α-quartz SiO₂(10-10) with 7.6 vicinal SiOH/nm², band of the symmetric C-H stretch of CH3 bonded to Si (3 modes per cell) at the reacting site after the step O-H* + SiMe3(NMe2) → O-SiMe3* + HNMe2, 1.3 nm² cell by DFT (PBEsol) (remark: not checked against measurements; the product may have lower forms; rough, from few k-points) → sum of the two in-plane components of the infrared intensity per cell 2.4 km/mol
β-Si₃N₄(10-10) (NH₂: 4.5 nm⁻², NH: 4.5 nm⁻²), band of the Si-N stretch of NH2 bonded to Si (mixed with the motion of the slab's own bonds; one mode per cell) at the reacting site after the step N-H* + SiMe3(NMe2) → N-SiMe3* + HNMe2, 1.3 nm² cell by HSE06-D3(BJ) (remark: not checked against measurements; the product may have lower forms) → IR intensity per cell with the field normal to the surface 7.1 km/mol